| Compound | Space group | experimental value | Theory | Remark | Enthalpy of formation [eV atom⁻¹] |
|---|---|---|---|---|---|
| trigonal YCuS<sub>2</sub> | P3m1 | - | GGA-PBEsol | - | -1.44 |
| cubic Mg<sub>6</sub>Tl<sub>2</sub>N | Fm-3m | - | GGA-PBEsol | - | -0.26 |
| trigonal Ru<sub>2</sub>AlSi<sub>2</sub> | P-3m1 | - | AM05 | - | -0.44 |
| rhombohedral InGa<sub>2</sub>BAs<sub>4</sub> | R3m | - | LDA | - | -0.04 |
| Al2Sn2SeS3 | Fmm2 | - | revTPSS | doubtful: it includes the strain energy of another functional's geometry | -0.71 |
| orthorhombic ordered CdS<sub>0.2</sub>Se<sub>0.6</sub>Te<sub>0.2</sub> | Imm2 | - | PET-OMat-S (machine-learned potential) | - | -0.58 |
| monoclinic ordered Mg<sub>0.25</sub>Hg<sub>0.25</sub>Zn<sub>0.5</sub>Te<sub>0.5</sub>Se<sub>0.5</sub> | C2 | - | SevenNet-0 (machine-learned potential) | - | -0.60 |
| alpha-germanium selenide | Pnma | formation enthalpy = -50.3 kJ/mol (298.15 K, fluorine combustion calorimetry) | r2SCAN+rVV10 | - | -0.21 |